Q: What does DFT-r2SCAN give for the (102) surface of BiCuOSe (P4/nmm) (ending in CuO over Se, from the bulk band edges)?
A: The conduction band minimum below the vacuum level is 3.93 eV.

Task: estimate the r2SCAN+U result for a (010)-oriented Gd4Mo4O11 surface (Pbam, #55) (outermost layer Gd, subsurface Gd and 4 O, from the bulk band edges).
Answer: conduction band minimum below the vacuum level 0.53 eV

Q: What does DFT-HSE06 give for a (111)-oriented Ca3ZnO4 surface (P4/mmm, #123) (outermost layer CaO, subsurface CaO and ZnO, from the bulk band edges)?
A: The conduction band minimum below the vacuum level is 0.79 eV.

Q: What does DFT-r2SCAN give for the (11-20) surface of CaP (P-62m) (ending in 2 Ca over Ca and 6 P, from the bulk band edges) (remark: The ionisation energy lies outside the usual range, so it may be wrong)?
A: The conduction band minimum below the vacuum level is 1.47 eV.